nickel arsenide (NiAs), slab cut parallel to the (11-20) plane, ca. 7 Å thick, outermost nickel exchanged for cobalt / PBE / mean nearest-neighbour distance 2.319 Å / vertical distance between the top and bottom atoms 5.776 Å / separation between a replacement atom and the closest atom in the rest of the thin film 2.256 Å
ordered Zr0.5Ti0.5Si(0 1 0) (P21/m), 5.5 Å thick film / r2SCAN / work function 3.89 eV
ThCr2Si2-type Ru2BaAs2(1 0 1), 4.0 Å thick film / PBEsol / IP 3.98 eV
InGaS2 (R3m), sheet, 4 layers / PBE+D4 (remark: doubtful) / IP 6.24 eV
hcp technetium(10-10), 14.1 Å thick film / r2SCAN+rVV10 / work function 4.61 eV [experiment: Tc (P63/mmc): work function 4.88 eV (polycrystal)]
ordered SnS0.5Se0.5 (Pmc21), freestanding sheet, 4L / r2SCAN (remark: doubtful) / EA 3.79 eV
fcc indium / PBE / density of electronic states g(E) within roughly 0.2 eV on either side of the Fermi level 0.426 states/eV per atom / average electron speed at the Fermi level 15.12 10⁵ m/s
ZrO2 (P42/nmc), neutral Zr vacancy, 24-atom cell, O-rich / PBEsol (remark: doubtful) / E_form 5.90 eV
MoWCSi (P3m1), neutral vacant C site (VC), supercell of 36 atoms / r2SCAN / density of electronic states g(E) within roughly 0.4 eV on either side of the Fermi level 0.470 states/eV per atom
In3P2Sb(1 0 0) (I-4m2), 8.6 Å thick film / HSE06+D3(BJ) / IP 5.08 eV
MnTi2Ca2O8(1 1 0) (C2/m), 15.6 Å thick film / PBEsol / EA 3.63 eV
carbon (C) (Fd-3m), (1 1 1)-oriented surface, 10.3 Å layer with hydrogen surface passivation / PBE0@PBE / EA 0.43 eV